Simulation summary

crystal  system  theory  remark  electric quadrupole coupling constant C_Q of the O-17 nucleus [MHz]
amorphous phase of InGaZnO4 (270 K/ps quench)  O atom (bonded to 2 In and 2 Zn; 3.23 Å from the defect) at an O vacancy holding two H (charge 0; as two H on metals; the missing O was bonded to 3 Zn; nearest metals Zn at 1.6 Å, Zn at 2.1 Å, Zn at 2.3 Å, Zn at 3.1 Å and In at 3.7 Å)  HSE06 on r²SCAN geometries  such values missed their lab check; a learned potential made the glass  -2.03